Q: What does r2SCAN meta-GGA give for TiTaRhAu (P4mm)?
A: The elastic modulus c11 is 249 GPa, the elastic modulus c12 is 181 GPa, the elastic modulus c13 is 161 GPa, the elastic modulus c33 is 218 GPa, the elastic modulus c44 is 114 GPa and the elastic modulus c66 is 114 GPa.

Task: estimate the r²SCAN shifted to the HSE06 gap result for half-Heusler TmNiSb (remark: 4f levels left out).
Answer: refractive index in the long-wavelength limit 3.95, high-frequency dielectric constant 15.6, real part of the complex refractive index at 589 nm 4.80, E_onset (direct absorption, α = 1/μm) 1.52 eV, theoretical absorption onset relative to the band gap 1.12 eV and E_onset (direct absorption, α = 10/μm) 1.57 eV

Q: What does r2SCAN meta-GGA give for Ni3GeS4 (C2)?
A: The net magnetic moment μ is 0.00 μ_B/atom.

Q: What does r2SCAN meta-GGA give for Ca₆Zn₅Sn (Immm)?
A: The mean Bader charge on calcium atoms is 1.30 e, the mean Bader charge on zinc atoms is -1.21 e and the mean Bader charge on tin atoms is -1.77 e.

Q: What does r2SCAN meta-GGA give for Na₆Hf₂O₇ (P-1)?
A: The mean Bader charge on sodium atoms is 0.85 e, the mean Bader charge on hafnium atoms is 2.63 e and the mean Bader charge on oxygen atoms is -1.48 e.

Task: estimate the r²SCAN+rVV10 result for C₁₇H₁₅N₅O₂ (P1).
Answer: nitrogen 2p occupation number per atom 3.6 and occupied N 2p band centre relative to the VBM -5.08 eV

Task: estimate the r2SCAN meta-GGA result for Ca₂Al₃Sn (R-3m).
Answer: λ_dip (reflectance) 480 nm and reflectance R(λ_dip) 54 %

Q: What does r2SCAN meta-GGA give for Sc₂Nb₃C₄ (C2/m)?
A: The modulus of rigidity (G) is 139 GPa, the elastic modulus is 338 GPa, the Poisson's coefficient ν is 0.22, the theoretical density is 5.94 g cm⁻³, the modulus of hydrostatic compression is 199 GPa and the elastic anisotropy (universal index) is 0.10.

Task: estimate the r2SCAN meta-GGA result for V₅Pd₄Pt (P4/mmm).
Answer: elastic modulus c11 327 GPa, elastic modulus c12 22.3 GPa, elastic modulus c13 140 GPa, elastic modulus c33 306 GPa, elastic modulus c44 120 GPa and elastic modulus c66 28.0 GPa

Q: What does r2SCAN meta-GGA give for Ba2Mg4Sn3Ge (P-4m2)?
A: The mean ε2 over 800–2500 nm (interband only, no Drude term) is 9.1.

Task: estimate the r2SCAN meta-GGA result for Mg₂Pd₃Au₂ (C2/m).
Answer: free-carrier plasma energy without interband screening 5.96 eV, minimum unscreened plasma energy over polarizations 5.43 eV, negative of the ratio of the real to the imaginary part of the permittivity at 633 nm 0.44, solar absorptance of an opaque sample 33 %, light transmittance τv of a 10 nm layer 33 % and width of the energy range where the principal components of Re ε differ in sign 0.00 eV

Task: estimate the r2SCAN meta-GGA result for BaMgPt₂In (I-4m2).
Answer: ε″ (interband, 3 eV) 10 and ε″ (interband, 5 eV) 4.3